Calculated properties

According to rev-vdW-DF2//r²SCAN+rVV10, the reaction SiH3CH3(g) → SiH3* + CH3* (dissociative adsorption) at two top atoms that face each other across a trough (bare Si and bare Si) on otherwise H-covered Si(110) (1.25 nm² cell) (remark: not checked against measurements) has an adsorption energy before reaction (negative if bound) of -0.25 eV and a reaction energy (from the separated reactants to the product) of -2.21 eV.